DFT results

1. InGaAl2P4 [P-4m2], 2 + 2 superlattice: PBE (remark: doubtful) electron band mass 0.31 m_0
2. 4H-zinc(II) sulfide [P63mc]: PBE electron band mass 0.17 m_0 [expt.: ZnS (phase not stated): electron mass = 0.28 m_e (300 K)]
3. orthorhombic ordered Si0.5Ge0.5O2 [Pmma], 2/2 superlattice: PBEsol electron band mass 0.52 m_0
4. tetragonal Li2SrTaNbO7 [P4/mmm], 2/2 superlattice: PBEsol electron band mass 0.41 m_0
5. orthorhombic CsLaHfZrO6 [Amm2], 2/2 superlattice: r2SCAN electron band mass 0.72 m_0
6. MgCdZn2S4 [P3m1], 1 + 1 superlattice: PBEsol electron band mass 0.17 m_0
7. SnSi2GeO8 [P-4m2], 1 + 1 superlattice: LDA electron band mass 0.65 m_0
8. tetragonal ordered MgS0.25Se0.5Te0.25 [I-42m]: PBE electron band mass 0.20 m_0
9. MgCdSeS [Pc], 2 + 2 superlattice: PBEsol electron band mass 0.17 m_0
10. monoclinic Na2BiSbS3Te [Cm], 1/1 superlattice: MS2 electron band mass 0.24 m_0
11. AlB2P2As [I-4m2]: PBEsol (remark: doubtful) electron band mass 0.38 m_0
12. monoclinic ordered Zn0.25Cd0.25Hg0.5S [Pm], 2/2 superlattice: PBEsol (remark: doubtful: the gap is so narrow that the bands may be inverted) electron band mass 0.05 m_0